Simulation summary

Ag3Zn (P4/mmm) was studied in DFT (r2SCAN), where its Re εr at 633 nm wavelength equals -21 and its imaginary part of the relative permittivity at 633 nm equals 3.2.
Mo2Zn2Al7 (C2/m) was studied in DFT (r2SCAN), where its Re εr at 633 nm wavelength equals 16 and its imaginary part of the relative permittivity at 633 nm equals 15.